Si(100)-(2×1) slab fully H-capped at the dimers, one H per dimer atom, etch step (*Si)2SiI2 + I(g) → (*Si)SiI3 + *Si• (I• breaking the Si-Si back bond; once the site has reacted with 1 HI), 1.18 nm² surface cell by r2SCAN+rVV10 (remark: not checked against measurements; without the halogen atom's spin-orbit coupling) => initial-state adsorption energy E_ads (negative values indicate binding) -0.59 eV